Computed values

When Mg₂CdSe₂Te (space group #36) is calculated with PBEsol+D3 (remark: doubtful: it includes the strain energy of another functional's geometry), the heat of formation is -0.9 eV per atom.
We ran HSE06 on yttrium silver tin selenide (YAgSn₂Se₄) (space group #10) and found that its theoretical largest energy gap near the Fermi level is 0.959 eV and its theoretical gap between the highest occupied and lowest unoccupied levels is 0.959 eV.
We ran PET-OMAD-S (machine-learned potential) on substitutional Se on the Sb site (Se_Sb) (site 2 of 2) in Ga₄As₃Sb (space group #8) (sublattice concentration 1/6) and found that its energy of substitution is -0.8 eV.
We ran optB88-vdW on titanium tungsten germanide (Ti₄WGe₃) (space group #140) (remark: doubtful: it includes the strain energy of another functional's geometry) and found that its heat of formation is -0.5 eV per atom.
When substitutional As on the Ge site (As_Ge) in kesterite copper zinc germanium sulfide (sublattice concentration 1/4) is calculated with r2SCAN, the energy of substitution is 1.7 eV.
When Sc7Hf2 (space group P-31m) is calculated with WC, the density of states within about 0.4 eV of the Fermi energy is 1.628 states/eV per atom.
When a neutral missing W atom (V_W) in WPt₃ intermetallic (space group #59) (in the tungsten-rich limit, using a cell of 32 atoms) is calculated with PET-OMat-S (machine-learned potential), the formation enthalpy is 1.7 eV.
When a neutral Pt-on-Ag antisite (Pt_Ag) (8-fold site) in silver platinum fluoride (Ag₃PtF₇) (space group #8) (33-site supercell) is calculated with BLYP, the total magnetic moment per cell is 0.998 μ_B and the highest spin moment of any atom is 0.451 μ_B.